[LDA] CuGeAl₂Se₅ (P3m1): average DOS within approximately ±0.2 eV of the Fermi level = 0.394 states/eV per atom
[LDA] ordered TiSe₀.₂₅S₁.₇₅, two-dimensional crystal, -1.5% uniaxial strain along a shortest lattice vector (remark: doubtful: the cells may differ in a second way, such as a distortion that only some of them made, so their differences needn't come from the stated change): calculated electronic band gap = 0.00 eV
[GGA-PBEsol] rutile tin dioxide, +3% uniaxial strain along [001], other dimensions held: average nearest-neighbor distance ⟨d_NN⟩ = 2.075 Å, minimum distance from O to its nearest neighbors = 2.075 Å, longest O–X distance (X = first-shell neighbor) = 2.106 Å
[LDA] Au₆AsPO₈ (P23) (remark: doubtful): average DOS within approximately ±0.4 eV of the Fermi level = 0.335 states/eV per atom